* infinite-layer CaCuO2: r2SCAN+U formation energy from the elements -2.1 eV atom⁻¹
* monoclinic NiIrGe2 in P2_1/c: r2SCAN shear elastic modulus 88 GPa, Young's modulus 227 GPa
* monoclinic Zn4Al2SbAsSe4 in C2: r2SCAN shear elastic modulus 31 GPa, Young's modulus 81 GPa
* monoclinic InAs3O9 in P2_1/c: r2SCAN total magnetic moment per atom 0.0 Bohr magnetons per atom
* cubic NaIn5Se4S4 in F-43m: r2SCAN+rVV10 formation energy from the elements -0.7 eV atom⁻¹
* orthorhombic Au5In6Se12I in Fmm2: HSEsol calculated energy band gap 2.0 eV
* YSc(BO3)2 in R-3: r2SCAN calculated energy band gap 5.2 eV
* tetragonal HfGaAl2 in P4/mmm, (1 1 1) slab: r2SCAN γ_surf 0.9 J m-2
* tetragonal Rb2SrV2O6 in I4/mmm: r2SCAN bulk modulus 74 GPa
* stannite Cu2HgGeTe4 in I-42m: r2SCAN calculated energy band gap 0.0 eV
* orthorhombic Sr3Ti2O7 in Pmm2: r2SCAN+U density 4.62 g/cm³
* orthorhombic Ni7Te4 in Immm: r2SCAN (remark: the magnetic order is undecided) maximum local moment m_max 0.42 μ_B, spontaneous magnetization 0.00 T, absolute spin polarisation at the Fermi level 0.00 %